compound & space group & theory & result & experiment \\
\hline
Ag3MnO4 & P-43n & r2SCAN+U & calculated least direct gap 0.71 eV & - \\
α-CrF4 & P42/mnm & r²SCAN & density 3.33 g/cm³; energy above competing phases -8 meV/atom; cohesive energy 4.10 eV/atom & CrF4 (amorphous): density = 2.89 g/cm³ \\